Relaxed structures from a DFT study of these cases:
- a Si vacancy with added 2 H near the interface of pseudomorphic Si0.75Ge0.25 on Si(001)
- a Si vacancy near the interface of pseudomorphic Si0.75Ge0.25 on Si(001)

They can include metastable forms and reference structures, such as a clean host or a free molecule. Learned potentials proposed many of the starting structures, and made any amorphous part.

A periodic cell (Ge30H2Si209), relaxed in r2SCAN:
241
Lattice="12.174 0 0 0 12.174 0 0 0 32.9198" pbc="T T T"
Si 7.9 0.602 0.684
Si 11.545 1.859 0.689
Si 3.023 3.035 0.71
Si 6.665 4.289 0.688
Ge 10.328 5.478 0.713
Si 1.815 6.688 0.71
Si 5.457 7.929 0.706
Ge 9.108 9.139 0.71
Ge 0.615 10.314 0.69
Si 4.255 11.569 0.713
Ge 0.004 0.031 2.086
Si 3.651 1.219 2.081
Ge 7.303 2.446 2.083
Si 10.96 3.637 2.106
Si 2.399 4.853 2.063
Si 6.098 6.111 2.056
Si 9.743 7.313 2.118
Si 1.223 8.485 2.109
Si 4.85 9.742 2.088
Si 8.466 10.982 2.086
Ge 4.245 5.495 3.441
Si 7.907 6.708 3.438
Si 1.859 0.609 3.468
Si 5.466 1.796 3.462
Si 9.159 3.027 3.479
Si 0.599 4.272 3.462
Si 11.577 7.893 3.477
Si 3.036 9.134 3.468
Si 6.668 10.353 3.462
Ge 10.303 11.566 3.497
Si 6.091 0.002 4.842
Si 3.614 7.317 4.845
Si 7.298 8.516 4.792
Si 10.977 9.709 4.831
Si 2.468 10.973 4.828
Si 9.726 1.241 4.897
Ge 1.214 2.433 4.873
Ge 4.872 3.624 4.879
Ge 8.535 4.877 4.855
Si 0.007 6.076 4.859
Si 7.895 0.634 6.226
Si 1.829 6.676 6.23
Ge 5.486 7.88 6.207
Ge 9.142 9.074 6.204
Ge 0.627 10.359 6.228
Si 4.268 11.609 6.206
Si 11.545 1.816 6.276
Si 3.038 3.042 6.289
Si 6.714 4.246 6.265
Si 10.389 5.457 6.254
Si 3.67 1.219 7.628
Si 7.317 2.433 7.625
Si 10.972 3.642 7.643
Si 2.441 4.87 7.631
Si 6.093 6.048 7.626
Si 9.736 7.243 7.62
Si 1.223 8.492 7.59
Ge 4.896 9.78 7.605
Ge 8.553 10.969 7.617
Si 0.017 0.018 7.653
Si 1.857 0.613 9.005
Si 5.495 1.844 8.989
Si 9.144 3.016 9.002
Si 0.628 4.251 9.009
Si 4.28 5.439 8.993
Si 7.921 6.638 8.976
Ge 11.571 7.902 9.007
Ge 3.025 9.132 9.008
Si 6.73 10.345 9.005
Si 10.393 11.561 9.029
Ge 6.145 0.016 10.384
Si 9.752 1.197 10.377
Si 1.272 2.436 10.37
Si 4.893 3.642 10.385
Si 8.513 4.833 10.354
Si 0.047 6.064 10.391
Ge 3.685 7.26 10.418
Ge 7.34 8.492 10.377
Si 10.976 9.747 10.417
Si 2.414 10.969 10.394
Ge 10.344 5.492 11.742
Si 7.977 0.608 11.801
Ge 11.61 1.772 11.759
Si 3.073 3.044 11.757
Si 6.722 4.244 11.756
Si 1.834 6.658 11.797
Si 5.533 7.859 11.801
Si 9.162 9.138 11.784
Si 0.634 10.324 11.777
Ge 4.27 11.553 11.785
Si 3.651 1.233 13.141
Si 7.353 2.443 13.133
Si 1.272 8.508 13.133
Ge 10.982 3.641 13.181
Si 2.476 4.85 13.153
Si 6.145 6.051 13.162
Si 9.732 7.32 13.152
Ge 4.949 9.685 13.217
Si 8.559 10.943 13.164
Si 0.033 12.107 13.178
Si 1.865 0.573 14.5
Ge 5.511 1.813 14.529
Si 9.125 3.054 14.549
Si 0.671 4.243 14.526
Si 4.312 5.456 14.51
Ge 11.588 7.925 14.521
Si 10.375 11.507 14.538
Si 7.952 6.687 14.554
Si 3.063 9.092 14.55
Si 6.813 10.309 14.614
Ge 9.737 1.183 15.9
Ge 1.252 2.399 15.913
Si 4.899 3.665 15.921
Si 8.546 4.87 15.927
Ge 0.047 6.053 15.938
Si 3.732 7.274 15.88
Si 2.485 10.953 15.873
Si 6.126 12.134 15.924
Si 7.445 8.476 16.011
Si 10.982 9.727 15.964
Si 0.667 10.377 17.235
Si 7.915 0.555 17.311
Si 11.576 1.77 17.29
Si 3.092 3.044 17.293
Si 6.721 4.253 17.285
Si 10.367 5.423 17.327
Si 1.936 6.677 17.257
Si 5.538 7.904 17.276
Si 4.288 11.553 17.263
Si 9.309 9.002 17.473
Si 1.394 8.564 18.519
Si 3.674 1.205 18.633
Si 7.308 2.41 18.645
Si 10.952 3.572 18.628
Si 2.448 4.859 18.65
Si 6.109 6.078 18.65
Si 4.923 9.745 18.628
Si 8.566 10.909 18.672
Si 0.022 12.145 18.653
Si 9.951 7.098 18.923
H 0.241 8.158 19.348
Si 1.832 0.63 19.994
Si 5.476 1.825 20.009
Si 9.109 3.052 20.012
Si 0.57 4.265 19.967
Si 4.263 5.485 20.008
Si 7.924 6.674 20.043
Si 3.102 9.171 19.988
Si 6.719 10.349 20.013
Si 10.345 11.619 20.021
H 11.254 8.729 20.643
Si 11.875 6.142 21.084
Si 3.596 7.316 21.34
Si 6.077 0 21.368
Si 9.711 1.248 21.379
Si 1.186 2.451 21.352
Si 4.832 3.649 21.364
Si 8.44 4.839 21.398
Si 7.275 8.515 21.375
Si 2.422 10.976 21.356
Si 10.882 9.884 21.486
Si 1.618 6.766 22.525
Si 7.887 0.618 22.737
Si 11.539 1.856 22.724
Si 2.993 3.071 22.712
Si 10.282 5.491 22.689
Si 5.424 7.917 22.719
Si 4.238 11.585 22.723
Si 6.629 4.245 22.75
Si 9.062 9.161 22.772
Si 0.599 10.412 22.754
Si 2.317 4.946 23.974
Si 1.162 8.53 24.041
Si 12.151 0.05 24.107
Si 3.615 1.244 24.079
Si 7.264 2.434 24.102
Si 10.922 3.683 24.071
Si 6.037 6.098 24.082
Si 9.699 7.311 24.078
Si 4.833 9.751 24.08
Si 8.47 10.981 24.122
Si 9.097 3.062 25.439
Si 0.571 4.297 25.421
Si 4.166 5.513 25.384
Si 7.872 6.704 25.439
Si 11.526 7.929 25.432
Si 2.995 9.133 25.416
Si 1.802 0.643 25.457
Si 5.434 1.837 25.451
Si 6.643 10.365 25.464
Si 10.319 11.588 25.453
Si 6.037 0.015 26.819
Si 9.709 1.241 26.809
Si 1.19 2.475 26.8
Si 4.804 3.686 26.768
Si 8.482 4.882 26.803
Si 12.138 6.109 26.799
Si 3.609 7.32 26.788
Si 7.272 8.531 26.804
Si 10.926 9.753 26.802
Si 2.397 10.965 26.789
Si 6.64 4.277 28.144
Si 7.876 0.624 28.163
Si 11.54 1.852 28.163
Si 3.013 3.068 28.165
Si 10.313 5.49 28.16
Si 1.794 6.713 28.161
Si 5.442 7.917 28.152
Si 9.1 9.144 28.163
Si 0.581 10.361 28.161
Si 4.216 11.57 28.17
Si 12.155 0.018 29.518
Si 3.619 1.234 29.525
Si 7.259 2.451 29.517
Si 10.929 3.671 29.533
Si 2.41 4.891 29.527
Si 6.048 6.095 29.52
Si 9.708 7.314 29.521
Si 1.195 8.538 29.526
Si 4.843 9.741 29.517
Si 8.495 10.973 29.525
Si 1.802 0.62 30.891
Si 5.447 1.834 30.894
Si 9.093 3.052 30.88
Si 0.591 4.276 30.89
Si 4.233 5.489 30.897
Si 7.878 6.704 30.877
Si 11.541 7.917 30.875
Si 3.03 9.132 30.888
Si 6.668 10.356 30.881
Si 10.329 11.584 30.878
Si 8.476 4.875 32.235
Si 0.001 6.107 32.246
Si 7.258 8.523 32.238
Si 10.936 9.746 32.218
Si 2.455 10.969 32.238
Si 6.068 0.004 32.253
Si 9.72 1.23 32.25
Si 1.2 2.447 32.253
Si 4.838 3.66 32.261
Si 3.632 7.312 32.268

A periodic cell (Ge30H2Si209, charge -1, net moment 1 μB), relaxed in r2SCAN:
241
Lattice="12.174 0 0 0 12.174 0 0 0 32.9198" pbc="T T T"
Si 7.91 0.597 0.689
Si 11.558 1.853 0.695
Si 3.033 3.03 0.714
Si 6.676 4.284 0.692
Ge 10.339 5.474 0.717
Si 1.825 6.683 0.713
Si 5.466 7.924 0.71
Ge 9.117 9.133 0.715
Ge 0.624 10.308 0.693
Si 4.265 11.563 0.718
Ge 0.011 0.024 2.091
Si 3.658 1.214 2.084
Ge 7.309 2.442 2.086
Si 10.966 3.632 2.109
Si 2.405 4.848 2.066
Si 6.104 6.106 2.06
Si 9.749 7.308 2.122
Si 1.229 8.479 2.112
Si 4.856 9.737 2.092
Si 8.472 10.977 2.091
Ge 4.249 5.492 3.444
Si 7.911 6.707 3.442
Si 1.864 0.606 3.472
Si 5.47 1.794 3.466
Si 9.163 3.026 3.481
Si 0.603 4.271 3.465
Si 11.581 7.891 3.481
Si 3.04 9.132 3.471
Si 6.672 10.35 3.466
Ge 10.308 11.564 3.501
Si 6.091 -0.001 4.845
Si 3.615 7.315 4.847
Si 7.299 8.514 4.796
Si 10.977 9.706 4.835
Si 2.469 10.97 4.831
Si 9.725 1.24 4.899
Ge 1.214 2.431 4.875
Ge 4.872 3.622 4.882
Ge 8.536 4.875 4.859
Si 0.008 6.074 4.862
Si 7.893 0.634 6.229
Si 1.827 6.677 6.232
Ge 5.484 7.879 6.21
Ge 9.14 9.075 6.209
Ge 0.625 10.36 6.231
Si 4.266 11.609 6.208
Si 11.541 1.818 6.277
Si 3.035 3.043 6.291
Si 6.712 4.247 6.268
Si 10.387 5.459 6.258
Si 3.664 1.219 7.628
Si 7.312 2.433 7.627
Si 10.967 3.644 7.645
Si 2.436 4.871 7.632
Si 6.089 6.049 7.63
Si 9.731 7.244 7.625
Si 1.217 8.492 7.592
Ge 4.889 9.779 7.607
Ge 8.547 10.97 7.62
Si 0.008 0.021 7.652
Si 1.844 0.62 9
Si 5.487 1.847 8.989
Si 9.137 3.021 9.003
Si 0.622 4.257 9.011
Si 4.272 5.441 8.994
Si 7.914 6.641 8.981
Ge 11.564 7.906 9.011
Ge 3.016 9.136 9.01
Si 6.72 10.346 9.007
Si 10.385 11.566 9.032
Ge 6.13 0.017 10.383
Si 9.742 1.202 10.378
Si 1.262 2.442 10.37
Si 4.881 3.643 10.387
Si 8.503 4.836 10.359
Si 0.036 6.067 10.395
Ge 3.673 7.261 10.418
Ge 7.328 8.496 10.383
Si 10.964 9.752 10.42
Si 2.394 10.977 10.387
Ge 10.333 5.498 11.747
Si 7.962 0.613 11.796
Ge 11.6 1.783 11.759
Si 3.059 3.051 11.761
Si 6.708 4.247 11.757
Si 1.822 6.665 11.801
Si 5.516 7.864 11.802
Si 9.151 9.146 11.789
Si 0.621 10.331 11.779
Ge 4.242 11.566 11.775
Si 3.633 1.24 13.146
Si 7.337 2.442 13.132
Si 1.253 8.514 13.136
Ge 10.968 3.647 13.187
Si 2.46 4.855 13.158
Si 6.127 6.054 13.162
Si 9.716 7.326 13.156
Ge 4.911 9.7 13.2
Si 8.543 10.956 13.164
Si 0.019 12.118 13.178
Si 1.848 0.579 14.508
Ge 5.493 1.821 14.533
Si 9.104 3.059 14.547
Si 0.655 4.254 14.535
Si 4.295 5.462 14.516
Si 7.929 6.693 14.55
Ge 11.572 7.933 14.527
Si 10.363 11.526 14.537
Si 3.042 9.097 14.554
Si 6.767 10.329 14.582
Ge 9.729 1.201 15.912
Ge 1.238 2.409 15.922
Si 4.886 3.672 15.929
Si 8.538 4.875 15.922
Si 3.706 7.278 15.888
Si 2.461 10.954 15.883
Si 6.108 12.141 15.926
Ge 0.02 6.059 15.95
Si 7.385 8.508 15.96
Si 10.952 9.742 15.956
Si 0.64 10.375 17.244
Si 7.899 0.571 17.314
Si 11.563 1.808 17.314
Si 3.081 3.051 17.305
Si 6.711 4.268 17.286
Si 10.324 5.473 17.335
Si 1.914 6.679 17.268
Si 5.517 7.907 17.271
Si 4.272 11.551 17.271
Si 9.219 9.025 17.394
Si 1.361 8.561 18.538
Si 3.668 1.206 18.641
Si 7.306 2.427 18.647
Si 4.906 9.738 18.638
Si 10.953 3.631 18.65
Si 2.43 4.86 18.667
Si 6.099 6.088 18.659
Si 8.548 10.916 18.655
Si 0.013 12.159 18.655
Si 9.913 7.229 18.834
H 0.198 8.12 19.34
Si 1.834 0.614 20.005
Si 5.48 1.825 20.011
Si 9.116 3.061 20.015
Si 0.577 4.284 20.019
Si 4.26 5.481 20.008
Si 7.942 6.696 19.996
Si 3.088 9.144 20.002
Si 6.715 10.344 20.013
Si 10.34 11.602 20.015
H 11.236 8.683 20.636
Si 12.009 6.179 21.186
Si 9.723 1.244 21.372
Si 1.204 2.445 21.352
Si 4.853 3.651 21.369
Si 8.49 4.876 21.381
Si 3.614 7.298 21.366
Si 7.293 8.507 21.367
Si 2.432 10.959 21.362
Si 6.086 12.171 21.368
Si 10.899 9.859 21.468
Si 1.694 6.702 22.613
Si 7.903 0.612 22.734
Si 11.556 1.845 22.726
Si 3.017 3.058 22.721
Si 6.673 4.256 22.733
Si 10.349 5.484 22.691
Si 5.452 7.908 22.719
Si 4.251 11.573 22.727
Si 9.084 9.148 22.766
Si 0.609 10.383 22.754
Si 2.385 4.915 24.034
Si 12.168 0.03 24.102
Si 3.635 1.231 24.083
Si 7.288 2.436 24.094
Si 10.934 3.672 24.079
Si 6.065 6.089 24.087
Si 9.726 7.295 24.074
Si 1.194 8.51 24.057
Si 4.853 9.739 24.083
Si 8.488 10.969 24.117
Si 5.46 1.829 25.449
Si 9.119 3.044 25.447
Si 0.594 4.276 25.43
Si 4.22 5.486 25.421
Si 7.901 6.694 25.44
Si 11.547 7.918 25.436
Si 3.018 9.125 25.428
Si 1.817 0.629 25.458
Si 6.664 10.354 25.464
Si 10.335 11.575 25.454
Si 6.06 0.006 26.819
Si 9.724 1.224 26.817
Si 1.207 2.459 26.808
Si 4.845 3.665 26.794
Si 8.504 4.869 26.806
Si 12.159 6.095 26.802
Si 3.635 7.308 26.797
Si 7.292 8.52 26.805
Si 10.945 9.741 26.805
Si 2.419 10.957 26.797
Si 7.894 0.61 28.172
Si 11.557 1.838 28.17
Si 3.034 3.054 28.17
Si 6.674 4.261 28.162
Si 10.333 5.478 28.164
Si 1.813 6.702 28.163
Si 5.464 7.909 28.159
Si 9.118 9.134 28.167
Si 0.598 10.351 28.164
Si 4.237 11.566 28.173
Si 12.17 0.006 29.525
Si 3.637 1.224 29.533
Si 7.284 2.436 29.53
Si 10.946 3.659 29.537
Si 2.427 4.88 29.529
Si 6.068 6.085 29.526
Si 9.724 7.303 29.524
Si 1.211 8.528 29.527
Si 4.861 9.734 29.522
Si 8.51 10.96 29.532
Si 1.817 0.611 30.896
Si 5.463 1.826 30.901
Si 9.114 3.042 30.89
Si 0.607 4.267 30.892
Si 4.248 5.482 30.9
Si 7.894 6.696 30.882
Si 11.555 7.909 30.878
Si 3.045 9.125 30.89
Si 6.682 10.347 30.889
Si 10.343 11.574 30.884
Si 8.489 4.867 32.239
Si 0.013 6.099 32.248
Si 7.269 8.514 32.244
Si 10.948 9.737 32.221
Si 2.467 10.961 32.242
Si 9.736 1.22 32.259
Si 1.212 2.439 32.257
Si 4.85 3.653 32.265
Si 3.644 7.305 32.27
Si 6.08 12.17 32.259

A periodic cell (Ge30H2Si209), relaxed in r2SCAN:
241
Lattice="12.174 0 0 0 12.174 0 0 0 32.9198" pbc="T T T"
Si 7.907 0.59 0.688
Si 11.558 1.844 0.694
Si 3.032 3.023 0.709
Si 6.672 4.277 0.687
Ge 10.335 5.466 0.712
Si 1.821 6.674 0.707
Si 5.459 7.912 0.703
Ge 9.111 9.125 0.713
Ge 0.62 10.3 0.693
Si 4.261 11.555 0.714
Ge 0.011 0.02 2.091
Si 3.657 1.21 2.081
Ge 7.307 2.438 2.083
Si 10.966 3.628 2.106
Si 2.406 4.845 2.062
Si 6.102 6.102 2.055
Si 9.748 7.304 2.119
Si 1.228 8.474 2.109
Si 4.854 9.731 2.087
Si 8.47 10.973 2.089
Ge 4.247 5.498 3.442
Si 7.908 6.711 3.439
Si 1.863 0.61 3.471
Si 5.467 1.798 3.464
Si 9.16 3.03 3.478
Si 0.601 4.276 3.461
Si 11.578 7.896 3.478
Si 3.038 9.136 3.469
Si 6.668 10.353 3.462
Ge 10.304 11.569 3.499
Si 6.09 0.007 4.843
Si 3.617 7.325 4.846
Si 7.299 8.522 4.794
Si 10.977 9.714 4.833
Si 2.469 10.978 4.83
Si 9.722 1.248 4.896
Ge 1.214 2.439 4.872
Ge 4.872 3.631 4.88
Ge 8.534 4.883 4.855
Si 0.008 6.082 4.859
Si 7.889 0.651 6.228
Si 1.826 6.693 6.23
Ge 5.484 7.9 6.213
Ge 9.138 9.093 6.207
Ge 0.623 10.377 6.229
Si 4.264 11.625 6.209
Si 11.538 1.835 6.273
Si 3.034 3.06 6.288
Si 6.709 4.264 6.266
Si 10.385 5.476 6.252
Si 0.006 0.042 7.649
Si 3.663 1.239 7.628
Si 7.309 2.455 7.626
Si 10.965 3.664 7.639
Si 2.438 4.891 7.629
Si 6.09 6.069 7.628
Si 9.732 7.264 7.621
Si 1.219 8.512 7.59
Ge 4.893 9.804 7.613
Ge 8.547 10.991 7.62
Si 1.839 0.649 8.998
Si 5.483 1.877 8.991
Si 9.134 3.051 8.999
Si 0.618 4.286 9.003
Si 4.272 5.467 8.994
Si 7.914 6.67 8.978
Ge 11.563 7.935 9.007
Ge 3.016 9.162 9.01
Si 6.723 10.383 9.016
Si 10.382 11.596 9.032
Ge 6.137 0.063 10.396
Si 9.742 1.239 10.377
Si 1.258 2.478 10.365
Si 4.879 3.675 10.391
Si 8.504 4.868 10.357
Si 0.037 6.098 10.389
Ge 3.675 7.289 10.419
Ge 7.331 8.527 10.382
Si 10.965 9.783 10.416
Si 2.391 11.008 10.382
Ge 10.334 5.538 11.742
Si 7.97 0.678 11.815
Ge 11.596 1.83 11.756
Si 3.048 3.095 11.76
Si 6.71 4.285 11.758
Si 1.819 6.7 11.798
Si 5.521 7.897 11.802
Si 9.151 9.188 11.787
Si 0.618 10.37 11.776
Ge 4.237 11.608 11.768
Si 3.627 1.285 13.136
Si 1.251 8.552 13.131
Si 7.356 2.517 13.168
Ge 10.969 3.697 13.191
Si 2.451 4.899 13.166
Si 6.132 6.087 13.165
Si 9.718 7.367 13.151
Ge 4.902 9.739 13.184
Si 8.544 11.004 13.158
Si 0.02 12.167 13.166
Si 1.845 0.624 14.501
Ge 5.486 1.871 14.52
Si 4.296 5.497 14.513
Ge 11.569 7.98 14.524
Si 3.04 9.133 14.546
Si 10.362 11.594 14.525
Si 9.129 3.165 14.602
Si 0.645 4.302 14.55
Si 7.939 6.735 14.553
Si 6.75 10.388 14.558
Si 6.085 0.017 15.906
Ge 9.728 1.266 15.914
Ge 1.239 2.451 15.923
Si 4.896 3.714 15.926
Si 3.709 7.313 15.879
Si 7.342 8.556 15.916
Si 10.952 9.808 15.93
Si 2.457 10.993 15.866
Si 8.587 5.004 16.02
Ge 0.02 6.122 15.971
Si 0.636 10.425 17.226
Si 7.862 0.661 17.28
Si 11.557 1.88 17.32
Si 3.092 3.075 17.3
Si 6.721 4.322 17.291
Si 1.928 6.707 17.265
Si 5.512 7.941 17.262
Si 9.141 9.193 17.314
Si 4.263 11.578 17.26
Si 10.39 5.679 17.496
Si 1.364 8.599 18.511
Si 12.162 0.023 18.644
Si 3.66 1.222 18.637
Si 7.291 2.478 18.646
Si 4.894 9.758 18.623
Si 8.478 11.025 18.617
Si 10.952 3.71 18.683
Si 2.46 4.884 18.665
Si 6.103 6.128 18.651
Si 9.792 7.607 18.929
H 0.193 8.201 19.321
Si 1.832 0.581 19.993
Si 5.475 1.827 20.006
Si 9.123 3.044 20.013
Si 0.642 4.206 20.022
Si 4.286 5.479 20.019
Si 7.912 6.739 20.045
Si 3.092 9.129 19.988
Si 6.695 10.352 20.003
Si 10.315 11.546 19.969
H 11.806 7.069 20.642
Si 10.748 9.521 21.084
Si 2.394 10.909 21.34
Si 9.714 1.193 21.357
Si 1.223 2.38 21.371
Si 4.861 3.639 21.374
Si 8.506 4.867 21.372
Si 3.623 7.283 21.364
Si 7.218 8.517 21.4
Si 6.053 12.161 21.361
Si 0.029 5.921 21.484
Si 0.479 10.17 22.527
Si 7.888 0.579 22.719
Si 11.547 1.771 22.711
Si 3.038 3.01 22.731
Si 6.685 4.242 22.732
Si 9.086 9.088 22.692
Si 4.217 11.533 22.716
Si 10.32 5.405 22.77
Si 1.841 6.638 22.764
Si 5.416 7.892 22.75
Si 1.171 8.488 24.045
Si 12.122 12.043 23.978
Si 3.63 1.178 24.083
Si 7.286 2.404 24.086
Si 10.934 3.579 24.109
Si 2.441 4.819 24.112
Si 6.065 6.063 24.093
Si 9.716 7.273 24.076
Si 4.828 9.722 24.094
Si 8.501 10.921 24.069
Si 1.772 0.531 25.382
Si 5.458 1.789 25.443
Si 0.591 4.219 25.448
Si 7.897 6.668 25.444
Si 11.541 7.878 25.435
Si 2.993 9.111 25.427
Si 6.673 10.314 25.436
Si 10.33 11.519 25.422
Si 9.106 2.992 25.462
Si 4.256 5.44 25.465
Si 9.726 1.167 26.806
Si 1.189 2.37 26.775
Si 4.859 3.612 26.813
Si 8.503 4.836 26.805
Si 12.154 6.054 26.801
Si 3.621 7.283 26.79
Si 7.286 8.494 26.803
Si 10.938 9.705 26.799
Si 2.404 10.93 26.796
Si 6.072 12.14 26.802
Si 3.019 2.997 28.147
Si 7.896 0.571 28.167
Si 11.55 1.794 28.164
Si 6.681 4.228 28.172
Si 10.328 5.448 28.164
Si 1.806 6.67 28.16
Si 5.453 7.888 28.151
Si 9.112 9.106 28.165
Si 0.587 10.322 28.163
Si 4.237 11.539 28.157
Si 3.639 1.192 29.527
Si 7.293 2.403 29.53
Si 10.945 3.626 29.529
Si 2.418 4.837 29.509
Si 6.061 6.062 29.518
Si 9.72 7.277 29.521
Si 1.205 8.5 29.523
Si 4.855 9.713 29.515
Si 8.508 10.931 29.534
Si 12.164 12.149 29.528
Si 1.816 0.588 30.892
Si 5.463 1.806 30.895
Si 9.116 3.019 30.891
Si 0.603 4.244 30.885
Si 4.238 5.454 30.885
Si 7.886 6.678 30.877
Si 11.549 7.889 30.876
Si 3.038 9.106 30.884
Si 6.675 10.329 30.885
Si 10.338 11.554 30.887
Si 8.487 4.852 32.234
Si 0.011 6.08 32.242
Si 7.265 8.499 32.24
Si 10.945 9.719 32.222
Si 2.464 10.943 32.24
Si 9.736 1.203 32.261
Si 1.213 2.422 32.252
Si 4.85 3.637 32.258
Si 3.639 7.284 32.258
Si 6.078 12.155 32.257
